Q: What does PET-OMat-S (machine-learned potential) give for VTiCN(11-20) surface (space group R3m) (5.8 Å thick film)?
A: The surface energy γ is 2.56 J/m2.

Q: What does DFT (PBE) give for Pt₂SSe₂Te(010) surface (space group Cm) (5.7 Å thick film)?
A: The surface energy γ is 0.76 J/m2.

Task: estimate the BLYP result for NiAs-type chromium monoselenide(10-10) surface (9.8 Å thick film) (remark: not the ground state; doubtful: it includes the strain energy of another functional's geometry).
Answer: surface energy γ 0.25 J/m2

Task: estimate the DFT (PBE) result for orthorhombic magnesium silicon nitride(100) surface (space group Pna2₁) (5.3 Å thick film).
Answer: surface energy γ 1.69 J/m2

Task: estimate the PET-OMat-S (machine-learned potential) result for HfZrN₂(11-20) surface (space group P-6m2) (4.8 Å thick film).
Answer: surface energy γ 2.00 J/m2

Task: estimate the DFT (PBEsol) result for AgCu(110) surface (space group P4/nmm) (5.9 Å thick film).
Answer: surface energy γ 1.34 J/m2

Task: estimate the DFT (LDA) result for YScN₂(110) surface (space group P4/mmm) (11.7 Å thick film) (remark: doubtful: it includes the strain energy of another functional's geometry).
Answer: surface energy γ 1.24 J/m2

Task: estimate the MACE-MPA-0 (machine-learned potential) result for europium digermanide(11-20) surface (space group P6/mmm) (11.0 Å thick film).
Answer: surface energy γ 0.49 J/m2

Task: estimate the MACE-MPA-0 (machine-learned potential) result for NbMo(100) surface (space group P2/m) (6.5 Å thick film).
Answer: surface energy γ 2.86 J/m2

Q: What does DFT (PBEsol) give for the (001) surface of wilkmanite (Ni3Se4) (space group C2/m) (15.8 Å film)?
A: The surface energy γ is 1.04 J/m2.

Q: What does EAM (force field) give for the (110) surface of L10 AuAg (space group P4/mmm) (4.1 Å film)?
A: The surface energy γ is 1.05 J/m2.

Q: What does PET-MAD-S 1.6 (machine-learned potential) give for Ga₃SbAs₂(11-20) surface (space group P3m1) (4.2 Å thick film)?
A: The surface energy γ is 0.49 J/m2.

Q: What does rigid-ion Morse (force field) give for the (100) surface of TiGeO4 (space group Imm2) (5.6 Å film)?
A: The surface energy γ is 0.30 J/m2.

Task: estimate the MACE-MPA-0+D3(BJ) (machine-learned potential) result for CuPt-ordered InGaSb₂(11-20) surface (4.5 Å thick film).
Answer: surface energy γ 0.52 J/m2

Q: What does revPBE give for elemental iron(110) surface (space group Fm-3m) (8.4 Å thick film) (remark: doubtful: it includes the strain energy of another functional's geometry)?
A: The surface energy γ is 3.01 J/m2.
Experimentally, Fe (δ, Im-3m) has a mean surface energy of 2.22 J/m² (high temperature, printed temperature unit doubtful).

Task: estimate the DFT (r2SCAN) result for ZrTa₂C₃(001) surface (space group Immm) (14.5 Å thick film) (remark: doubtful: it includes the strain energy of another functional's geometry).
Answer: surface energy γ 3.86 J/m2

Task: estimate the SevenNet-l3i5 (machine-learned potential) result for CoAuSi₂(100) surface (space group Pmn2₁) (5.3 Å thick film).
Answer: surface energy γ 1.06 J/m2

Q: What does PET-OMat-S (machine-learned potential) give for aluminium(110) surface (8.5 Å thick film)?
A: The surface energy γ is 0.92 J/m2.
In experiments on Al (Fm-3m), the mean surface energy is 0.98 J/m² (crystal-vapor).

Q: What does PET-MAD-S 1.6 (machine-learned potential) give for TaMoCN(11-20) surface (space group P3m1) (4.4 Å thick film)?
A: The surface energy γ is 2.77 J/m2.

Q: What does DFT (r2SCAN) give for the (010) surface of VCoSi (space group Pnma) (5.3 Å film) (remark: doubtful: it includes the strain energy of another functional's geometry)?
A: The surface energy γ is 3.19 J/m2.

Task: estimate the PET-OMat-S (machine-learned potential) result for GaAlP₂(010) surface (space group Pmc2₁) (13.3 Å thick film).
Answer: surface energy γ 0.80 J/m2

Task: estimate the DFT (r2SCAN) result for rutile titania(001) surface (space group P4₂/mnm) (5.9 Å thick film) (remark: doubtful: it includes the strain energy of another functional's geometry).
Answer: surface energy γ 1.26 J/m2
In experiments on TiO2 (rutile, P42/mnm), the mean surface energy is 2.2 J/m² (calorimetry).

Q: What does PET-OMat-S (machine-learned potential) give for NiAs-type nickel monotelluride(11-20) surface (space group P6₃/mmc) (4.0 Å thick film)?
A: The surface energy γ is 0.32 J/m2.

Task: estimate the DFT (PBEsol) result for AuCuSn₂(11-20) surface (space group P-3m1) (6.3 Å thick film).
Answer: surface energy γ 0.92 J/m2